Calculated properties

| Formula | System | Theory | Remark | W Bader charge (ground state) [e] | QTAIM charge of W in the presence of the core hole, including the hole's charge [e] |
|---|---|---|---|---|---|
| bare W(110) | surface W atom (bonded to 10 W, and to C and F of the adsorbate; 0.2 Å above the adsorbate-free surface's top heavy atom; one of 2 alike) beside reacted hexafluorobutadiene (split into 3 × F (on W) and C4F3 (on W)), coverage 0.88 per nm² | r2SCAN on r2SCAN+rVV10 geometries | other products may be lower | 0.61 | 0.04 |